First-principles data

| crystal | space group | method | formation energy per atom [eV atom⁻¹] | observed |
|---|---|---|---|---|
| SrAlGeN₃ | P2₁ | DFT-r2SCAN | -1.03 | - |
| Nb₃N₂ | P6₃/mmc | r²SCAN+rVV10 | -1.06 | - |
| Y₃Ni₂RuAl₃ | P6̄2m | DFT-r2SCAN | -0.56 | - |
| CuInTiTe₃ | P2₁/m | DFT-r2SCAN | -0.50 | - |
| In₄GaN₅ | Cmc2₁ | DFT-r2SCAN | -0.19 | - |
| TaCrBe | Imma | DFT-PBEsol | -0.09 | - |
| HfRe3CoIr3 | P-6m2 | DFT-r2SCAN | -0.06 | - |
| hexagonal heptachromium tricarbide | P6₃mc | DFT-r2SCAN | 0.07 | Cr7C3 (phase not stated): formation enthalpy = -160.7 kJ/mol (298 K) |
| NiZnAl₂ | P4/mmm | DFT-r2SCAN | -0.27 | - |
| Li₂SrHfO₄ | I4̄2m | DFT-r2SCAN | -2.94 | - |
| trinickel aluminide | Fm3̄m | DFT-r2SCAN | -0.35 | Ni3Al (α', Pm-3m): formation enthalpy = -150.8 kJ/mol, or -0.3907 eV/atom |
| Nb6Ga3N2 | P-31m | DFT-r2SCAN | -0.59 | - |
| Ti10Sn2N5 | I4/mmm | DFT-r2SCAN | -1.31 | - |
| LaBN₂ | R3̄c | DFT-r2SCAN | -1.55 | - |
| Sc₆GaBi | P4/mmm | r²SCAN+rVV10 | -0.40 | - |
| Ho₂PtAl₃ | R3̄m | DFT-r2SCAN | -0.88 | - |
| zinc-blende silicon carbide | - | DFT-r2SCAN | -0.30 | formation enthalpy = -65.3 kJ/mol (cubic, beta, 298.15 K) |
| Sr3Cu2Al2O5S2 | I4/mmm | DFT-r2SCAN | -2.50 | - |
| WTe₃O₁₂ | P1̄ | r²SCAN+rVV10 | -1.33 | - |
| tistarite (titanium sesquioxide) | - | DFT-r2SCAN | -3.16 | formation enthalpy = -1519.8 kJ/mol (298 K) |
| LaPtAlO | P4/nmm | DFT-PBEsol | -1.89 | - |
| Ti₂Co | I4/mcm | DFT-PBEsol | -0.28 | - |
| V₅B₆ | Pmma | DFT-r2SCAN | -0.89 | - |
| Ta3MoNi2B4 | Pmm2 | DFT-r2SCAN | -0.69 | - |